Computed values

formula; case; theory; ω_harm [cm⁻¹]; harmonic vibrational frequency (80-site supercell, single k-point) [cm⁻¹]; wavenumber ν̃ in the harmonic approximation for ²H on the defect's H site [cm⁻¹]
beta-Ga2O3; H–Zr complex (H_{i}–Zr_{Ga}), charge 0, at a 6-fold site of Ga, Cs symmetry, local vibrational mode: the 3rd highest of 3; r²SCAN; 1160; 1159; 847